Simulation summary

AM05 gives Pt2PdSb2 (R-3m) a ΔEf of -0.29 eV atom⁻¹. PET-MAD-S 1.6 (machine-learned potential) predicts that NaTe (P63/mmc) has a ΔEf of -0.84 eV atom⁻¹. Experiment gives NaTe (phase not stated) a formation enthalpy of -173.3 kJ/mol. r2SCAN+SOC predicts that Au3HgY2Mg2 (I4mm) has a ΔEf of -0.71 eV atom⁻¹. optB88-vdW predicts that BiAgLi2S4 (I-42m) has a ΔEf of -0.67 eV atom⁻¹. HSE06 predicts that Al3Cu2Ir (Cmmm) has a ΔEf of -0.54 eV atom⁻¹. SOGGA gives tetragonal Fe2B (I4/mcm) a ΔEf of -0.41 eV atom⁻¹. Measurements on Fe2B (I4/mcm) find a formation enthalpy of -71.13 kJ/mol (298 K). LDA gives Bi3AlSe6 (R3m) a ΔEf of -0.44 eV atom⁻¹. HSE06 predicts that Ta3VC2 (Pm) (remark: doubtful: it includes the strain energy of another functional's geometry) has a ΔEf of -0.70 eV atom⁻¹. SevenNet-0+D3(BJ) (machine-learned potential) gives ZnCdMg4O6 (C2/m) a ΔEf of -2.29 eV atom⁻¹. r²SCAN predicts that AlPt2Pd2 (C2/m) has a ΔEf of -0.52 eV atom⁻¹. MACE-MPA-0 (machine-learned potential) predicts that CdLa2Si (Fm-3m) has a ΔEf of -0.42 eV atom⁻¹. MACE-MPA-0 (machine-learned potential) gives SnBi2SrO6 (R3) a ΔEf of -1.83 eV atom⁻¹. vdW-DF2 gives PdFe2 (Cmmm) a ΔEf of 0.06 eV atom⁻¹. SevenNet-0 (machine-learned potential) gives ScAuSe2 (R-3m) a ΔEf of -1.09 eV atom⁻¹. SevenNet-0 (machine-learned potential) predicts that WMo3V4 (Fmmm) (remark: doubtful: it relaxed to a cell whose proportions differ from the given one's by over 8%) has a ΔEf of -0.08 eV atom⁻¹. LDA gives GaCu2BSe4 (I-4) a ΔEf of -0.29 eV atom⁻¹.